When polar Pca2₁ orthorhombic ZrO2 ((101)-oriented film, -3% biaxial strain) is calculated with r²SCAN+rVV10, the effective coordination of Zr atoms is 6.7, the average bond length of Zr is 2.125 Å, the effective coordination of O atoms is 3.4 and the average bond length of O is 2.123 Å.
We ran r²SCAN+rVV10 on CaZrO3 with the perovskite structure ((001)-oriented film under +1% biaxial strain, space group P21/m) (remark: not checked against measurements) and found that its Zr-site ECoN is 6, its greatest distance of any Zr atom from its ideal site is 0.00 Å and its greatest distance of any O atom from its ideal site is 0.64 Å.